Calculated properties

Within r²SCAN+D4, (C$_4$H$_6$O$_4$)(Br$_2$) (P$\bar{1}$) is found to have a magnetization M of 0.00 μB per atom.
Within r2SCAN, BaTiS$_3$ (Cmc2$_1$) is found to have a calculated density of 4.00 g/cm^3, an energy above the convex hull of competing phases of -11 meV/atom and an E$_{coh}$ of 5.05 eV atom⁻¹.
Within r²SCAN+U, VTcF$_6$ (Fm$\bar{3}$m) is found to have a largest atomic magnetic moment of 2.09 μ_B, a volume magnetization μ$_{0M}$ of 0.00 T and an energy of the lowest non-ferromagnetic order relative to the ferromagnetic state of -233.9 meV per magnetic atom.
Within r²SCAN+U, V$_2$OF$_5$ (P1) is found to have a ΔE$_f$ of -3.04 eV atom⁻¹.